Simulation summary

tetragonal ZnAs2 (zinc diarsenide) in P43212 by r2SCAN -> mean Bader charge (Zn) 0.56 e, mean Bader charge (As) -0.28 e
hexagonal LaIrSn in P-62m by r2SCAN -> mean Bader charge (La) 1.46 e, mean Bader charge (Ir) -1.55 e, mean Bader charge (Sn) 0.09 e
hexagonal MgAgGa in P-62m by r2SCAN -> mean Bader charge (Mg) 1.58 e, mean Bader charge (Ag) -1.09 e, mean Bader charge (Ga) -0.49 e
tetragonal RbNaAl2Si2 in P4mm by r2SCAN -> mean Bader charge (Rb) 0.70 e, mean Bader charge (Na) 0.81 e, mean Bader charge (Al) 1.72 e, mean Bader charge (Si) -2.48 e